Relaxed structures from a DFT study of Pb on Mo's site in free-standing monolayer 2H-MoS2

They can include metastable forms and reference structures, such as a clean host or a free molecule. Learned potentials proposed many of the starting structures, and made any amorphous part.

A slab (Mo35PbS72, charge +2, net moment 2 μB), relaxed in r2SCAN+rVV10:
108
Lattice="19.0338 0 0 -9.5169 16.4837 0 0 0 19" pbc="T T F"
S 6.36 1.842 7.944
S 9.517 1.838 7.942
S 12.683 1.842 7.944
S 0.006 2.114 7.899
S 4.775 4.593 7.944
S 7.937 4.583 7.945
S 11.1 4.58 7.947
S 14.263 4.577 7.944
S -1.606 4.687 7.925
S 1.617 4.684 7.927
S -3.184 7.346 7.945
S 6.35 7.323 7.944
S 9.516 7.318 7.944
S 12.683 7.322 7.942
S -0.002 7.368 7.943
S 3.18 7.353 7.94
S -4.749 10.057 7.942
S -1.587 10.08 7.941
S 1.577 10.078 7.942
S 4.739 10.052 7.94
S 7.926 10.052 7.943
S 11.102 10.054 7.944
S 6.268 12.741 7.927
S -6.288 12.76 7.93
S -3.15 12.807 7.944
S -0.007 12.817 7.941
S 3.134 12.8 7.943
S 7.687 15.421 7.898
S -7.739 15.458 7.902
S -4.677 15.548 7.93
S 4.653 15.53 7.925
S -1.567 15.568 7.942
S 1.563 15.567 7.945
S 3.181 1.845 7.965
S 15.888 1.816 7.97
S 9.51 12.806 7.964
Mo 6.379 0.001 9.504
Mo 9.515 0.009 9.505
Mo 12.657 0.002 9.505
Pb 19.013 0.011 9.492
Mo 11.099 2.747 9.505
Mo 4.78 2.764 9.504
Mo 7.941 2.753 9.504
Mo 14.268 2.751 9.504
Mo -1.608 2.919 9.504
Mo 1.639 2.904 9.503
Mo 3.194 5.539 9.504
Mo 6.353 5.5 9.504
Mo 9.517 5.494 9.504
Mo 12.687 5.498 9.504
Mo 15.843 5.521 9.504
Mo 0.002 5.551 9.504
Mo 4.76 8.24 9.504
Mo 7.931 8.231 9.504
Mo 11.103 8.23 9.504
Mo 14.266 8.238 9.504
Mo -1.592 8.262 9.504
Mo 1.587 8.26 9.505
Mo 6.317 10.948 9.504
Mo -6.329 10.959 9.504
Mo -3.166 10.98 9.504
Mo -0.006 10.992 9.505
Mo 3.157 10.978 9.505
Mo 9.512 10.961 9.503
Mo -7.843 13.637 9.502
Mo 7.821 13.612 9.502
Mo -4.725 13.717 9.503
Mo -1.576 13.734 9.504
Mo 1.565 13.73 9.505
Mo 4.709 13.706 9.504
Mo 6.184 16.416 9.503
Mo -6.214 16.456 9.502
S 3.18 1.844 11.041
S 15.888 1.815 11.037
S 9.51 12.807 11.041
S 6.36 1.842 11.063
S 9.517 1.839 11.067
S 12.684 1.842 11.065
S 0.006 2.108 11.102
S 4.775 4.592 11.064
S 7.937 4.583 11.064
S 11.1 4.58 11.062
S 14.263 4.577 11.065
S -1.606 4.686 11.083
S 1.617 4.682 11.08
S -3.184 7.345 11.064
S 6.35 7.323 11.065
S 9.517 7.319 11.064
S 12.683 7.322 11.067
S -0.002 7.367 11.066
S 3.18 7.353 11.069
S -4.75 10.057 11.066
S -1.587 10.08 11.068
S 1.577 10.078 11.067
S 4.739 10.053 11.068
S 7.927 10.053 11.064
S 11.101 10.055 11.063
S 6.27 12.742 11.08
S -6.289 12.762 11.076
S -3.151 12.808 11.063
S -0.007 12.817 11.068
S 3.135 12.801 11.066
S 7.693 15.424 11.101
S -7.744 15.461 11.096
S -4.679 15.549 11.076
S 4.655 15.531 11.083
S -1.568 15.568 11.066
S 1.563 15.567 11.064

A slab (Mo35PbS72, charge +2), relaxed in r2SCAN+rVV10:
108
Lattice="19.0338 0 0 -9.5169 16.4837 0 0 0 19" pbc="T T F"
S 6.358 1.846 7.941
S 9.527 1.835 7.934
S 12.696 1.835 7.934
S 0.08 2.135 7.894
S 4.782 4.6 7.935
S 7.947 4.577 7.937
S 11.11 4.572 7.939
S 14.274 4.568 7.934
S -1.593 4.657 7.932
S 1.633 4.719 7.922
S -3.181 7.335 7.938
S 6.353 7.319 7.937
S 9.525 7.311 7.938
S 12.689 7.313 7.933
S -0.005 7.374 7.932
S 3.181 7.363 7.931
S 4.729 10.044 7.931
S 7.923 10.039 7.934
S -4.755 10.055 7.937
S -1.595 10.08 7.934
S 1.567 10.082 7.934
S 11.094 10.052 7.941
S 6.243 12.706 7.921
S -6.294 12.764 7.923
S -3.16 12.811 7.94
S -0.013 12.821 7.934
S 3.126 12.798 7.932
S 7.702 15.343 7.894
S -7.761 15.468 7.905
S 4.685 15.531 7.931
S -4.687 15.55 7.924
S -1.57 15.571 7.936
S 1.571 15.567 7.938
S 3.187 1.835 7.964
S 15.895 1.81 7.952
S 9.52 12.805 7.964
Mo 6.372 0.002 9.498
Mo 9.518 0.009 9.497
Mo 12.67 -0.001 9.497
Pb 18.977 0.027 9.506
Mo 7.95 2.748 9.497
Mo 11.111 2.74 9.497
Mo 14.278 2.743 9.497
Mo 4.776 2.775 9.498
Mo -1.594 2.866 9.498
Mo 1.635 2.937 9.498
Mo 6.362 5.496 9.497
Mo 9.526 5.487 9.497
Mo 12.697 5.489 9.497
Mo 15.85 5.508 9.497
Mo 0.012 5.564 9.497
Mo 3.209 5.556 9.497
Mo 4.76 8.239 9.497
Mo 7.937 8.223 9.497
Mo 11.11 8.222 9.497
Mo 14.266 8.233 9.497
Mo -1.593 8.261 9.497
Mo 1.583 8.265 9.497
Mo 6.308 10.924 9.497
Mo -3.173 10.981 9.497
Mo -0.015 10.995 9.497
Mo 3.148 10.976 9.497
Mo 9.5 10.957 9.497
Mo 12.698 10.962 9.497
Mo -7.844 13.631 9.499
Mo 7.785 13.595 9.498
Mo -4.739 13.723 9.498
Mo -1.581 13.738 9.497
Mo 1.564 13.73 9.497
Mo 4.702 13.687 9.497
Mo 6.234 16.427 9.497
Mo -6.212 16.461 9.499
S 3.188 1.835 11.033
S 15.894 1.81 11.042
S 9.519 12.805 11.032
S 6.359 1.847 11.054
S 9.527 1.835 11.061
S 12.696 1.835 11.06
S 0.079 2.139 11.106
S 4.783 4.6 11.06
S 7.947 4.577 11.057
S 11.11 4.572 11.055
S 14.274 4.568 11.06
S -1.593 4.658 11.063
S 1.633 4.72 11.073
S -3.181 7.335 11.056
S 6.353 7.319 11.057
S 9.525 7.31 11.057
S 12.689 7.312 11.061
S -0.005 7.374 11.062
S 3.181 7.363 11.063
S 4.728 10.044 11.063
S 7.923 10.039 11.06
S -4.755 10.055 11.058
S -1.595 10.08 11.061
S 1.568 10.082 11.06
S 11.094 10.051 11.054
S 6.242 12.705 11.074
S -6.294 12.763 11.073
S -3.159 12.811 11.055
S -0.012 12.821 11.061
S 3.126 12.798 11.062
S 7.699 15.341 11.106
S -7.756 15.465 11.097
S -4.685 15.55 11.072
S 4.684 15.53 11.063
S -1.57 15.571 11.058
S 1.572 15.567 11.056

A slab (Mo35PbS72, net moment 2 μB), relaxed in r2SCAN+rVV10:
108
Lattice="19.0338 0 0 -9.5169 16.4837 0 0 0 19" pbc="T T F"
S 6.37 1.835 7.947
S 9.521 1.834 7.944
S 12.679 1.831 7.946
S 0.035 2.059 7.913
S 4.774 4.598 7.947
S 7.94 4.584 7.944
S 11.103 4.58 7.945
S 14.27 4.576 7.946
S -1.6 4.659 7.927
S 1.618 4.672 7.931
S -3.181 7.341 7.942
S 6.349 7.328 7.944
S 9.518 7.326 7.945
S 12.685 7.323 7.944
S -0.003 7.355 7.942
S 3.175 7.353 7.937
S 4.73 10.049 7.939
S -4.75 10.058 7.941
S -1.589 10.071 7.939
S 1.569 10.07 7.939
S 7.926 10.065 7.945
S 11.098 10.07 7.946
S 6.246 12.735 7.927
S -6.281 12.768 7.927
S -3.148 12.802 7.942
S -0.011 12.806 7.938
S 3.12 12.79 7.939
S 7.648 15.407 7.892
S -7.712 15.483 7.912
S -4.659 15.547 7.93
S 4.633 15.524 7.927
S -1.56 15.556 7.936
S 1.551 15.554 7.939
S 3.205 1.85 7.964
S 15.875 1.812 7.974
S 9.508 12.842 7.973
Mo 11.102 2.748 9.501
Mo 14.266 2.744 9.502
Mo 4.786 2.763 9.501
Mo 7.945 2.754 9.501
Mo -1.599 2.883 9.501
Mo 1.655 2.879 9.5
Mo -3.183 5.521 9.502
Mo 0.003 5.541 9.501
Mo 3.189 5.547 9.501
Mo 6.358 5.503 9.501
Mo 9.521 5.497 9.501
Mo 12.688 5.495 9.501
Mo 4.754 8.24 9.501
Mo 7.931 8.24 9.501
Mo 11.103 8.24 9.501
Mo 14.271 8.239 9.501
Mo -1.592 8.254 9.501
Mo 1.584 8.256 9.501
Mo 6.304 10.945 9.502
Mo -6.326 10.966 9.501
Mo -3.164 10.976 9.501
Mo -0.01 10.982 9.502
Mo 3.145 10.97 9.502
Mo 9.51 10.983 9.501
Mo 7.784 13.62 9.502
Mo -7.82 13.657 9.501
Mo -4.715 13.715 9.501
Mo -1.574 13.727 9.501
Mo 1.556 13.721 9.502
Mo 4.684 13.693 9.502
Mo 6.169 16.414 9.502
Mo -6.194 16.476 9.5
Mo -3.117 16.471 9.501
Mo -0.003 16.48 9.502
Mo 3.113 16.47 9.502
Pb 9.48 16.46 9.494
S 3.205 1.85 11.037
S 15.875 1.813 11.029
S 9.509 12.842 11.029
S 6.37 1.835 11.055
S 9.521 1.835 11.059
S 12.679 1.832 11.058
S 0.035 2.055 11.085
S 4.774 4.597 11.055
S 7.94 4.584 11.058
S 11.103 4.58 11.057
S 14.269 4.576 11.057
S -1.6 4.659 11.076
S 1.618 4.671 11.071
S -3.181 7.34 11.061
S 6.35 7.327 11.059
S 9.518 7.325 11.057
S 12.685 7.323 11.059
S -0.003 7.355 11.061
S 3.175 7.352 11.066
S 4.73 10.049 11.065
S -4.75 10.058 11.061
S -1.589 10.071 11.064
S 1.569 10.07 11.065
S 7.927 10.065 11.058
S 11.098 10.07 11.057
S 6.246 12.735 11.077
S -6.281 12.769 11.075
S -3.148 12.802 11.061
S -0.011 12.806 11.065
S 3.12 12.79 11.065
S 7.652 15.408 11.108
S -7.716 15.485 11.085
S -4.66 15.548 11.071
S 4.634 15.524 11.077
S -1.561 15.556 11.066
S 1.55 15.554 11.065

A slab (Mo35PbS72), relaxed in r2SCAN+rVV10:
108
Lattice="19.0338 0 0 -9.5169 16.4837 0 0 0 19" pbc="T T F"
S 6.355 1.834 7.945
S 9.519 1.836 7.94
S 12.675 1.831 7.941
S 0.039 2.107 7.909
S 4.767 4.585 7.944
S 7.936 4.581 7.94
S 11.102 4.582 7.94
S 14.268 4.582 7.944
S -1.602 4.666 7.928
S 1.616 4.713 7.915
S -3.178 7.348 7.934
S 6.35 7.325 7.94
S 9.519 7.323 7.94
S 12.686 7.324 7.938
S -0.002 7.37 7.935
S 3.182 7.364 7.932
S -4.742 10.057 7.935
S -1.581 10.076 7.933
S 1.579 10.08 7.932
S 4.737 10.058 7.933
S 7.924 10.061 7.941
S 11.103 10.065 7.944
S 6.269 12.747 7.93
S -6.277 12.763 7.929
S -3.134 12.796 7.936
S 0.003 12.81 7.933
S 3.138 12.801 7.935
S 7.705 15.439 7.926
S -7.67 15.463 7.909
S -4.626 15.525 7.917
S 4.655 15.538 7.93
S -1.548 15.556 7.934
S 1.562 15.557 7.934
S 3.151 1.818 7.984
S 15.865 1.839 7.964
S 9.526 12.818 7.964
Pb 0.006 0.001 9.5
Mo 14.261 2.747 9.498
Mo 4.764 2.75 9.497
Mo 7.938 2.751 9.497
Mo 11.1 2.752 9.497
Mo -1.635 2.883 9.499
Mo 1.611 2.951 9.499
Mo -3.182 5.535 9.497
Mo 6.352 5.498 9.496
Mo 9.519 5.495 9.496
Mo 12.686 5.499 9.496
Mo 0.006 5.561 9.497
Mo 3.191 5.555 9.497
Mo -4.759 8.241 9.496
Mo 4.76 8.247 9.496
Mo 7.934 8.236 9.497
Mo 11.106 8.236 9.496
Mo -1.59 8.262 9.496
Mo 1.589 8.268 9.496
Mo 6.309 10.949 9.498
Mo -6.314 10.96 9.497
Mo -3.156 10.974 9.497
Mo -0.001 10.988 9.496
Mo 3.155 10.979 9.497
Mo 9.51 10.976 9.498
Mo -7.839 13.625 9.5
Mo 7.825 13.636 9.501
Mo -4.698 13.707 9.498
Mo -1.562 13.725 9.497
Mo 1.569 13.726 9.498
Mo 4.702 13.704 9.499
Mo -6.155 16.402 9.5
Mo 6.203 16.439 9.501
Mo -3.11 16.469 9.498
Mo 0.005 16.482 9.497
Mo 3.119 16.473 9.499
S 3.153 1.82 11.014
S 6.356 1.835 11.05
S 15.863 1.842 11.035
S 4.767 4.586 11.049
S 9.526 12.816 11.036
S 9.519 1.836 11.054
S 12.674 1.832 11.055
S 0.04 2.109 11.09
S 7.936 4.582 11.052
S 11.102 4.582 11.053
S 14.267 4.583 11.05
S -1.602 4.668 11.067
S 1.616 4.716 11.08
S -3.178 7.348 11.058
S 6.35 7.325 11.053
S 9.52 7.323 11.053
S 12.686 7.324 11.055
S -0.002 7.371 11.057
S 3.182 7.364 11.06
S -4.741 10.056 11.059
S -1.581 10.076 11.06
S 1.578 10.08 11.061
S 4.736 10.056 11.062
S 7.924 10.059 11.055
S 11.104 10.063 11.05
S 6.268 12.745 11.069
S -6.275 12.761 11.068
S -3.134 12.795 11.058
S 0.002 12.809 11.061
S 3.137 12.799 11.061
S 7.705 15.439 11.076
S -7.669 15.463 11.091
S -4.624 15.525 11.081
S 4.654 15.538 11.069
S -1.548 15.556 11.061
S 1.561 15.557 11.062

A slab (Mo35PbS72, charge +1, net moment 3 μB), relaxed in r2SCAN+rVV10:
108
Lattice="19.0338 0 0 -9.5169 16.4837 0 0 0 19" pbc="T T F"
S 6.355 1.836 7.944
S 9.514 1.834 7.942
S 12.673 1.836 7.944
S -0.004 2.082 7.9
S 4.768 4.584 7.944
S 7.932 4.579 7.944
S 11.095 4.579 7.944
S 14.259 4.584 7.944
S -1.613 4.671 7.927
S 1.606 4.671 7.927
S -3.184 7.346 7.941
S 3.177 7.346 7.941
S 6.346 7.321 7.942
S 9.514 7.319 7.944
S 12.681 7.321 7.942
S -0.003 7.36 7.942
S -4.746 10.053 7.94
S -1.584 10.074 7.939
S 1.578 10.074 7.94
S 4.74 10.053 7.941
S 7.927 10.056 7.944
S 11.1 10.056 7.944
S -6.278 12.751 7.927
S -3.145 12.8 7.942
S -0.003 12.812 7.939
S 3.138 12.8 7.942
S 6.271 12.751 7.928
S -7.714 15.439 7.899
S 7.708 15.44 7.9
S -4.668 15.538 7.927
S 4.661 15.538 7.927
S -1.566 15.561 7.94
S 1.56 15.561 7.941
S 3.171 1.83 7.968
S 15.857 1.83 7.968
S 9.514 12.816 7.967
Mo 9.513 0.001 9.502
Mo 7.935 2.748 9.502
Mo 11.093 2.748 9.502
Mo 4.773 2.755 9.502
Mo 14.254 2.755 9.502
Mo -1.627 2.893 9.502
Mo 1.621 2.892 9.502
Mo -3.193 5.529 9.502
Mo -0.003 5.544 9.502
Mo 3.186 5.529 9.502
Mo 6.348 5.496 9.502
Mo 9.514 5.492 9.502
Mo 12.679 5.497 9.502
Mo 4.758 8.238 9.502
Mo 7.927 8.232 9.502
Mo 11.1 8.232 9.502
Mo 14.269 8.238 9.502
Mo -1.592 8.256 9.502
Mo 1.586 8.256 9.502
Mo -6.324 10.954 9.502
Mo -3.163 10.976 9.502
Mo -0.003 10.987 9.502
Mo 3.156 10.976 9.502
Mo 6.318 10.954 9.502
Mo 9.514 10.966 9.502
Mo -7.826 13.627 9.502
Mo 7.819 13.628 9.502
Mo -4.717 13.708 9.502
Mo -1.573 13.728 9.502
Mo 1.567 13.728 9.502
Mo 4.71 13.708 9.502
Mo -6.201 16.441 9.502
Mo 6.194 16.44 9.502
Mo -3.135 16.477 9.502
Mo 3.128 16.477 9.503
Pb 9.515 16.48 9.495
S 3.171 1.83 11.036
S 15.857 1.83 11.036
S 9.514 12.817 11.036
S 6.354 1.836 11.06
S 9.513 1.834 11.062
S 12.673 1.836 11.061
S -0.004 2.078 11.1
S 4.768 4.584 11.06
S 7.932 4.579 11.06
S 11.095 4.579 11.06
S 14.259 4.584 11.061
S -1.613 4.671 11.077
S 1.606 4.67 11.077
S -3.184 7.346 11.064
S 3.177 7.346 11.064
S 6.346 7.321 11.062
S 9.514 7.318 11.06
S 12.681 7.321 11.062
S -0.003 7.359 11.062
S -4.747 10.053 11.064
S -1.584 10.074 11.065
S 1.577 10.074 11.065
S 4.74 10.053 11.064
S 7.927 10.056 11.06
S 11.1 10.056 11.06
S -6.278 12.751 11.077
S -3.145 12.8 11.062
S -0.003 12.812 11.065
S 3.138 12.8 11.062
S 6.272 12.751 11.077
S -7.717 15.441 11.101
S 7.712 15.442 11.1
S -4.669 15.539 11.077
S 4.662 15.539 11.077
S -1.567 15.561 11.064
S 1.56 15.561 11.064

A slab (Mo35PbS72, charge +1, net moment 1 μB), relaxed in r2SCAN+rVV10:
108
Lattice="19.0338 0 0 -9.5169 16.4837 0 0 0 19" pbc="T T F"
S 6.358 1.835 7.94
S 9.516 1.834 7.938
S 12.675 1.836 7.94
S -0.002 2.077 7.901
S 4.771 4.583 7.939
S 7.935 4.579 7.939
S 11.098 4.579 7.939
S 14.262 4.585 7.94
S -1.61 4.671 7.923
S 1.609 4.67 7.923
S -3.18 7.346 7.936
S 3.18 7.345 7.935
S 6.349 7.321 7.937
S 9.517 7.319 7.939
S 12.684 7.321 7.938
S 0 7.359 7.937
S -4.742 10.053 7.936
S -1.58 10.074 7.935
S 1.581 10.074 7.934
S 4.743 10.053 7.934
S 7.93 10.057 7.939
S 11.104 10.057 7.939
S -6.273 12.751 7.925
S -3.14 12.8 7.938
S 0 12.812 7.935
S 3.141 12.801 7.937
S 6.275 12.752 7.923
S -7.71 15.439 7.9
S 7.713 15.444 7.9
S -4.663 15.538 7.925
S 4.664 15.539 7.923
S -1.562 15.561 7.936
S 1.562 15.561 7.936
S 3.173 1.829 7.965
S 15.858 1.831 7.964
S 9.517 12.817 7.964
Mo 9.517 0.001 9.498
Mo 7.937 2.749 9.498
Mo 11.095 2.749 9.498
Mo 4.776 2.755 9.498
Mo 14.256 2.756 9.498
Mo -1.627 2.893 9.499
Mo 1.625 2.893 9.499
Mo -3.19 5.53 9.498
Mo 0 5.543 9.498
Mo 3.189 5.529 9.497
Mo 6.351 5.497 9.497
Mo 9.516 5.493 9.497
Mo 12.682 5.497 9.497
Mo 4.762 8.238 9.496
Mo 7.93 8.232 9.496
Mo 11.103 8.232 9.497
Mo 14.272 8.238 9.497
Mo -1.589 8.256 9.497
Mo 1.589 8.256 9.497
Mo -6.32 10.953 9.498
Mo -3.158 10.975 9.498
Mo 0.001 10.986 9.497
Mo 3.159 10.976 9.496
Mo 6.321 10.954 9.496
Mo 9.517 10.967 9.497
Mo -7.822 13.627 9.499
Mo 7.823 13.627 9.498
Mo -4.712 13.707 9.499
Mo -1.569 13.727 9.498
Mo 1.57 13.728 9.497
Mo 4.713 13.709 9.497
Mo -6.196 16.439 9.5
Mo 6.195 16.442 9.498
Pb -9.514 16.478 9.501
Mo -3.13 16.477 9.499
Mo 3.13 16.477 9.498
S 3.174 1.831 11.033
S 15.857 1.831 11.033
S 9.516 12.816 11.033
S 6.358 1.836 11.056
S 9.516 1.835 11.057
S 12.674 1.836 11.056
S -0.002 2.079 11.098
S 4.771 4.585 11.055
S 7.935 4.58 11.055
S 11.098 4.58 11.055
S 14.262 4.586 11.056
S -1.61 4.672 11.073
S 1.609 4.671 11.073
S -3.18 7.346 11.059
S 3.18 7.346 11.058
S 6.349 7.322 11.056
S 9.516 7.319 11.054
S 12.684 7.321 11.057
S 0 7.359 11.057
S -4.742 10.052 11.06
S -1.58 10.073 11.06
S 1.581 10.074 11.059
S 4.743 10.053 11.058
S 7.93 10.056 11.055
S 11.104 10.056 11.055
S -6.273 12.75 11.073
S -3.14 12.799 11.059
S 0.001 12.811 11.06
S 3.141 12.8 11.057
S 6.274 12.751 11.072
S -7.709 15.438 11.1
S 7.712 15.442 11.098
S -4.662 15.538 11.074
S 4.663 15.538 11.073
S -1.562 15.56 11.06
S 1.562 15.56 11.06

A slab (Mo35PbS72, charge +1, net moment 3 μB), relaxed in HSE06:
108
Lattice="18.902 0 0 -9.451 16.3696 0 0 0 19" pbc="T T F"
S 0.002 2.067 7.91
S -1.597 4.641 7.933
S 1.6 4.64 7.933
S -3.157 7.298 7.948
S 3.159 7.297 7.948
S -4.709 9.986 7.949
S -1.569 10.006 7.948
S 1.571 10.006 7.948
S 4.711 9.985 7.949
S -6.231 12.665 7.934
S 0.001 12.725 7.948
S 6.232 12.663 7.934
S -7.66 15.336 7.911
S 7.66 15.334 7.91
S -4.632 15.433 7.934
S 4.633 15.432 7.933
S -1.551 15.455 7.949
S 1.552 15.454 7.948
S 3.158 1.822 7.976
S 6.317 1.825 7.952
S 9.452 1.823 7.951
S 12.588 1.825 7.952
S 15.748 1.82 7.976
S 7.882 4.549 7.952
S 11.023 4.549 7.952
S 4.74 4.556 7.952
S 14.165 4.556 7.952
S 0.001 7.31 7.95
S 6.306 7.272 7.951
S 9.452 7.269 7.953
S 12.598 7.273 7.951
S 7.875 9.986 7.952
S 11.029 9.987 7.953
S -3.12 12.714 7.951
S 3.121 12.714 7.95
S 9.452 12.725 7.976
Pb -0.001 -0.001 9.497
Mo 9.452 0.002 9.502
Mo 4.748 2.74 9.502
Mo 7.885 2.731 9.502
Mo 11.02 2.731 9.502
Mo 14.157 2.739 9.501
Mo -1.613 2.878 9.501
Mo 1.617 2.876 9.501
Mo -3.165 5.494 9.501
Mo 0.001 5.506 9.501
Mo 3.168 5.493 9.502
Mo 6.309 5.461 9.502
Mo 9.452 5.456 9.502
Mo 12.596 5.461 9.502
Mo -1.577 8.201 9.502
Mo 1.579 8.201 9.502
Mo 4.729 8.182 9.502
Mo 7.876 8.176 9.502
Mo 11.028 8.176 9.502
Mo 14.175 8.183 9.502
Mo -6.275 10.88 9.502
Mo -3.136 10.902 9.502
Mo 0.001 10.912 9.502
Mo 3.138 10.901 9.502
Mo 6.277 10.879 9.502
Mo 9.452 10.888 9.502
Mo -7.766 13.532 9.502
Mo 7.767 13.531 9.502
Mo -4.682 13.616 9.502
Mo -1.559 13.635 9.502
Mo 1.56 13.635 9.502
Mo 4.683 13.615 9.502
Mo -6.151 16.33 9.502
Mo 6.152 16.327 9.501
Mo -3.109 16.364 9.502
Mo 3.11 16.364 9.502
S 3.157 1.822 11.027
S 15.749 1.82 11.026
S 9.452 12.725 11.027
S 6.316 1.825 11.052
S 9.452 1.823 11.053
S 12.588 1.825 11.052
S 0.001 2.065 11.089
S 7.882 4.549 11.052
S 11.023 4.549 11.051
S -1.597 4.64 11.069
S 1.6 4.639 11.069
S 4.74 4.556 11.052
S 14.165 4.556 11.051
S -3.157 7.297 11.055
S 0.001 7.309 11.054
S 3.159 7.297 11.056
S 6.306 7.272 11.054
S 9.452 7.269 11.052
S 12.599 7.272 11.053
S -4.709 9.986 11.056
S -1.569 10.006 11.057
S 1.571 10.006 11.057
S 4.711 9.985 11.056
S 7.875 9.987 11.052
S 11.029 9.987 11.052
S -6.231 12.665 11.07
S -3.12 12.714 11.054
S 0.001 12.725 11.057
S 3.121 12.714 11.054
S 6.233 12.664 11.07
S -7.662 15.337 11.09
S 7.663 15.336 11.09
S -4.633 15.433 11.07
S 4.633 15.433 11.07
S -1.551 15.455 11.056
S 1.553 15.455 11.056

A slab (Mo35PbS72, charge +1, net moment 1 μB), relaxed in HSE06:
108
Lattice="18.902 0 0 -9.451 16.3696 0 0 0 19" pbc="T T F"
S 6.316 1.825 7.949
S 9.452 1.823 7.947
S 12.587 1.825 7.949
S 0.001 2.063 7.91
S 7.881 4.549 7.949
S 11.022 4.549 7.949
S -1.597 4.64 7.931
S 1.599 4.639 7.931
S 4.74 4.556 7.949
S 14.164 4.557 7.949
S -3.157 7.298 7.945
S 0.001 7.309 7.947
S 3.159 7.297 7.945
S 6.306 7.272 7.947
S 9.452 7.27 7.949
S 12.598 7.273 7.947
S -4.709 9.986 7.945
S -1.568 10.006 7.944
S 1.571 10.006 7.944
S 4.711 9.985 7.945
S 7.875 9.987 7.949
S 11.029 9.987 7.95
S -6.23 12.665 7.932
S -3.119 12.714 7.947
S 0.001 12.725 7.944
S 3.121 12.714 7.947
S 6.233 12.664 7.931
S -7.659 15.335 7.91
S 7.664 15.337 7.91
S -4.632 15.433 7.932
S 4.633 15.433 7.931
S -1.551 15.454 7.945
S 1.552 15.454 7.945
S 3.157 1.822 7.974
S 15.746 1.822 7.974
S 9.452 12.725 7.974
Mo 9.452 0.002 9.499
Mo 4.747 2.74 9.499
Mo 7.884 2.731 9.499
Mo 11.019 2.731 9.499
Mo 14.157 2.74 9.499
Mo -1.616 2.876 9.499
Mo 1.617 2.876 9.499
Mo -3.165 5.494 9.498
Mo 0.001 5.505 9.498
Mo 3.167 5.494 9.498
Mo 6.309 5.461 9.499
Mo 9.452 5.456 9.499
Mo 12.595 5.461 9.499
Mo -1.577 8.201 9.498
Mo 1.579 8.201 9.498
Mo 4.729 8.183 9.499
Mo 7.876 8.176 9.499
Mo 11.028 8.176 9.499
Mo 14.175 8.183 9.499
Mo -6.274 10.88 9.499
Mo -3.136 10.902 9.499
Mo 0.001 10.912 9.498
Mo 3.139 10.902 9.499
Mo 6.277 10.879 9.499
Mo 9.452 10.889 9.499
Mo -7.767 13.532 9.5
Mo 7.768 13.531 9.5
Mo -4.68 13.615 9.499
Mo -1.558 13.634 9.499
Mo 1.56 13.635 9.499
Mo 4.683 13.616 9.499
Mo -6.151 16.33 9.5
Mo 6.152 16.33 9.499
Pb -9.449 16.368 9.501
Mo -3.108 16.364 9.499
Mo 3.109 16.364 9.499
S 3.157 1.823 11.025
S 6.317 1.825 11.049
S 12.587 1.825 11.048
S 15.746 1.822 11.024
S 7.881 4.549 11.048
S 11.022 4.549 11.048
S 4.74 4.556 11.049
S 14.164 4.557 11.048
S 9.452 7.269 11.048
S 12.598 7.273 11.05
S 7.875 9.986 11.049
S 11.029 9.987 11.049
S 9.451 12.725 11.025
S 9.452 1.823 11.05
S 0.001 2.065 11.089
S -1.597 4.64 11.066
S 1.599 4.64 11.066
S -3.156 7.298 11.052
S 0.001 7.309 11.05
S 3.159 7.297 11.052
S 6.306 7.272 11.05
S -4.708 9.985 11.053
S -1.568 10.006 11.053
S 1.571 10.006 11.053
S 4.711 9.985 11.053
S -6.23 12.665 11.067
S -3.119 12.713 11.051
S 0.001 12.725 11.053
S 3.121 12.714 11.051
S 6.232 12.664 11.067
S -7.659 15.335 11.09
S 7.663 15.337 11.089
S -4.632 15.433 11.067
S 4.633 15.433 11.067
S -1.551 15.454 11.053
S 1.552 15.454 11.053
